Task: estimate the r2SCAN meta-GGA result for tetragonal TaNb2Mn (No. 123).
Answer: average Bader volume per Ta atom 18.2 Å³, average Bader volume per Nb atom 16.9 Å³ and average Bader volume per Mn atom 15.3 Å³